Compound  Case  Functional  Remark  Average angle between the molecular tails and the surface normal [deg]
bare Ir(111)  ordered monolayer of the alkyne C8H6 (R-C≡CH → RCC* + ½ H2, R = phenyl), 4.49 molecules per nm², 2 per cell  rev-vdW-DF2  this kind of calculation missed its lab check; such tilts were far too large  20